trigonal CdIrTeO6 (space group P-31c, #163) was studied in r2SCAN shifted to the HSE06 gap, where its direct contribution to the absorption coefficient at 589 nm equals 22 per μm.

Within r2SCAN shifted to the HSE06 gap, rhombohedral ZnGaF6 (space group R-3, #148) is found to have a direct contribution to the absorption coefficient at 589 nm of 30 per μm.

tetragonal K2AuCl4 (space group P4/mmm, #123) was studied in r2SCAN+rVV10 shifted to the HSE06 gap, where its direct contribution to the absorption coefficient at 589 nm equals 1.7 per μm.

triclinic Ac2MnIrO8 (space group P-1, #2) was studied in r2SCAN+U shifted to the HSE06 gap, where its direct contribution to the absorption coefficient at 589 nm equals 18 per μm.

Within r2SCAN+rVV10 shifted to the HSE06 gap, hexagonal InF (space group P6_3/m, #176) is found to have a direct contribution to the absorption coefficient at 589 nm of 32 per μm.

Within r2SCAN shifted to the HSE06 gap, trigonal AgCuMgF6 (space group P-31c, #163) is found to have a direct contribution to the absorption coefficient at 589 nm of 0.00 per μm and a limiting efficiency of a 0.5-micrometre-thick solar cell based on the direct absorption spectrum of 25.6 %.

AgSe2Br6 (space group P-1) was studied in r2SCAN+rVV10 shifted to the HSE06 gap, where its direct contribution to the absorption coefficient at 589 nm equals 11 per μm.

Within r2SCAN+rVV10 shifted to the HSE06 gap, tetragonal Rb2CuCl7 (space group I4/mmm, #139) is found to have a direct contribution to the absorption coefficient at 589 nm of 42 per μm.